crystal & symmetry & case & theory & remark & result \\
\hline
BaCa3Pd & Pm-3m & Ni_{Pd} defect, on 1 of 8 sublattice sites & HSE06 & - & near-Fermi-level density of states (DOS, window half-width ≈ 0.4 eV) 0.748 states/eV per atom \\
AgInSn & F-43m & (110) surface, 11.7 Å film & r2SCAN & - & electron work function 4.29 eV \\
dimolybdenum carbide & - & (11-20)-cut slab, thickness ≈ 10 Å, Cr substituted for the outermost Mo & HSE06 & doubtful: the result may owe much to the strain of another method's geometry & net spin moment 0.61 μ_B/atom \\
CaMnNiP2 & I-4m2 & - & PBEsol+DMFT & - & largest long-lived d-shell local moment in the paramagnetic state 0.856 μB; max. instantaneous d moment 2.075 μB; mass enhancement m*/m 1.671 \\